formula & symmetry & system & functional & remark & calculated energy band gap [eV] & experiment \\
\hline
TaRuCu & I4mm & - & DFT-PBEsol & - & 0.00 & - \\
InAlTe2 & Cm & - & DD-RSH-CAM & - & 1.08 & - \\
CdAt2 & R-3m, #166 & at 0.5 GPa & r2SCAN+D3(BJ) & - & 1.82 & - \\
ε1-Cu3Ge & - & +2% biaxial strain in the (010) plane & MS1 & - & 0.00 & - \\
ordered Sc0.2In0.8N & I-4m2, #119 & - & DD-PBE0 & - & 1.01 & - \\
AlBN2 & R3m, #160 & +0.75% shear strain between [1-100] and [0001] & TASK & - & 4.08 & - \\
Sr-Y-Zn-Ga compound SrYZn2Ga2 & P-3m1, #164 & - & HISS & - & 0.00 & - \\
Mo3PtGeSi3 & P4mm & on the lattice of Ru3PtGeSi3 & DFT-r2SCAN & - & 0.00 & - \\
Sr2Co2OSe2F2 & I4/mmm & at 12 GPa & HSE12s & - & 0.00 & - \\
SrMg5As4 (strontium magnesium arsenide) & P-3m1, #164 & - & DFT-HSE06 & - & 1.66 & - \\
ordered HgS0.8Se0.2 & R3m, #160 & - & mTASK & doubtful: the gap is so narrow that the bands may be crossed or inverted & 0.11 & - \\
Tl2S (thallium sulfide) & P-3m1, #164 & - & DFT-HSE06 & - & 0.48 & Tl2S (R-3): band gap 1.0 eV (approximate) \\
Zr-Fe-Au compound ZrFe4Au & F-43m, #216 & -1.5% biaxial strain in the (001) plane, other dimensions held & PBEsol+DMFT & - & 0.00 & - \\
Sr2HfZrP4 (strontium hafnium zirconium phosphide) & P2/m, #10 & - & PBEsol+SOC & - & 0.00 & - \\
CuAlTe2 (copper aluminum telluride) & R3m, #160 & +4.5% uniaxial strain along [1-100], other dimensions held & rev-vdW-DF2 & - & 0.00 & unstrained CuAlTe2 (chalcopyrite, I-42d): band gap 2.06 eV (300 K) \\
Ag2HgZrS2TeSe & P1, #1 & - & TPSSh & - & 1.04 & - \\